pristine W(110) against a β-Si3N4(0001) surface carrying 6.0 OH and 6.0 NH groups per nm², initial uptake of tetrakis(dimethylamido)hafnium after the inhibitor butanal (100 Pa; a layer with a one-molecule gap in each cell wherever it stays), precursor at 10 Pa
functional: transition-state theory on rev-vdW-DF2//r2SCAN+rVV10 (no better than guessing on published processes)
remark: this method missed its lab check on sticking probabilities; first steps on ideal surfaces, not a film's selectivity; the slab has a lower form; this approach missed its lab check on selectivity; uptake on W(110) may be too high
log10(rate on W(110) / rate on hydroxylated Si3N4) at 150 °C: -7.2
log10(rate on W(110) / rate on hydroxylated Si3N4) at 250 °C: -7.9
log10(rate on W(110) / rate on hydroxylated Si3N4) at 350 °C: -8.0